DFT results

1. orthorhombic In4 Pt4 Sr3(121) surface (#71): r2SCAN γ_surf 0.78 J m-2
2. Ti5MnSb2 (I4/mcm): r2SCAN D_calc 6.31 g cm⁻³, formation energy with respect to competing phases 4 meV/atom, E_coh 4.41 eV/atom, DOS at E_F 0.93 per eV per atom
3. triclinic silver dimolybdate: HSE06 ΔE_f -1.44 eV/atom
4. orthorhombic Mg1 N4 Ta2 (#63), hydrogen interstitial (H_i): r2SCAN (remark: may include the filling of a band) H–host binding energy for a single guest atom -0.08 eV